First-principles data

Q: What does PBEsol give for a (010) slab of Ti5In (Amm2) (7.3 Å slab)?
A: The surface formation energy is 1.85 J/m².

Task: estimate the bond-order (force field) result for the (010) surface of Cd2SeTe (Pmc21) (7.7 Å film).
Answer: surface formation energy 0.53 J/m²